{"formula": "orthorhombic potassium formate (KHCO2)", "sg": "Cmcm", "xc": "DFT-r2SCAN", "magnetic moment per atom [μ_B/atom]": 0.0}
{"formula": "Ge-doped Pd Σ11(113) grain boundary", "xc": "Our DFT code (PBE)", "γ_GB [J m⁻²]": 0.188, "segregation energy E_seg [eV per solute]": -0.285, "energy of segregation of the least tightly bound solute [eV]": -0.285, "expansion normal to the grain boundary [angstrom]": 0.523}
{"formula": "trigonal Ac1 Mg2 Pd2", "sg": "P-3m1", "xc": "DFT-r2SCAN", "crystallographic density D_x [g/cm³]": 6.59, "energy relative to competing phases [meV atom⁻¹]": 141, "cohesive energy E_c [eV/atom]": 3.57, "density of states at the Fermi level [per eV per atom]": 0.31}
{"formula": "boron-doped diamond (C) with [B] = 10^18.5 cm⁻³ grown at 1700 °C", "xc": "Our DFT code (r2SCAN)", "log₁₀ of the hole density in cm⁻³": 17.26, "log10 of the solubility limit in cm⁻³": 20.28, "chemical-potential supersaturation [eV]": -1.43}
{"formula": "cotunnite-type strontium hydride", "xc": "DFT-r2SCAN", "magnetic moment per atom [μ_B/atom]": 0.0}
{"formula": "(110)-oriented tetragonal Ag2 Nd1 Si2 surface", "sg": "I4/mmm", "xc": "DFT-r2SCAN", "surface formation energy [J m⁻²]": 1.3}
{"formula": "(001)-oriented tetragonal Ru4 Sc5 Sr1 surface", "sg": "P4/nmm", "xc": "DFT-r2SCAN", "surface formation energy [J m⁻²]": 0.3}
{"formula": "H/H-terminated Si2Ge2 slab strained by −1% with an areal electron density of 15×10¹² cm⁻²", "xc": "Quantum ESPRESSO (PBE, charged gate)", "Stark contribution to the band-gap shift [meV]": -128, "V_G [V]": 2.06, "capacitance-equivalent thickness t_CET [nm]": 1.67}
{"formula": "Al2SbAs", "sg": "I-42d", "xc": "r2SCAN+D4", "volume [A^3/atom]": 26}
{"formula": "SnS, doped with 10^18.25 cm⁻³ Na, grown at 300 °C with anion share 1", "xc": "VASP (PBEsol with hybrid band edges)", "log₁₀ of the hole density in cm⁻³": 18.45, "chemical-potential supersaturation [eV]": -0.328}
{"formula": "threefold-coordinated oxygen vacancy adjacent to Ta and La in polar HfO2 at Δμ(O) = −2 eV", "xc": "VASP (PBEsol, Makov-Payne)", "thermal ionisation energy of the first trapped electron [eV]": 2.08, "relaxation energy of the first added electron [eV]": 0.881, "U_eff [eV]": 0.674, "E_B [eV]": 0.332}
{"formula": "alpha-strontium cyanamide", "xc": "r2SCAN+rVV10", "crystallographic density D_x [g/cm³]": 3.23, "energy relative to competing phases [meV atom⁻¹]": -395, "cohesive energy E_c [eV/atom]": 5.83}
{"formula": "Cs20K6Si6O25", "sg": "R-3", "case": "no spin", "xc": "DFT-r2SCAN", "formation energy [eV/atom]": -2.1}
{"formula": "cubic Ce1 Pa3", "sg": "Pm-3m", "xc": "DFT-PBE", "crystallographic density D_x [g/cm³]": 13.59, "cohesive energy E_c [eV/atom]": 6.27, "density of states at the Fermi level [per eV per atom]": 2.23}
{"formula": "Ru: the Ru(0001) surface with 1 B and 2 C added, structure 125d9e", "xc": "Our DFT code (PBEsol)", "energy relative to the initial configuration [eV]": -1.24}
{"formula": "(0001)-oriented hexagonal boron nitride surface", "xc": "HSE06, with the vacuum from r2SCAN+rVV10", "ionization energy (HSE06) [eV]": 6.59, "EA (HSE06, most stable surface) [eV]": 1.03, "experimental value": "BN (cubic, F-43m): electron affinity -0.3 eV"}